DFT results

At the r²SCAN level, hexagonal YCo$_3$B$_2$ [P6/mmm] (spin polarization neglected) shows a shear modulus of 134 GPa and a Young's modulus of 335 GPa.

At the r²SCAN level, ScFe2Ge [I4/mmm] shows a shear modulus of 42 GPa and a Young's modulus of 112 GPa.

At the r2SCAN+U level, rhombohedral Cs$_2$NiW$_3$O$_{12}$ [R32] shows a shear modulus of 64 GPa and a Young's modulus of 164 GPa.

According to r²SCAN, tetragonal BiInO$_3$ [I4/m] has a shear modulus of 18 GPa and a Young's modulus of 48 GPa.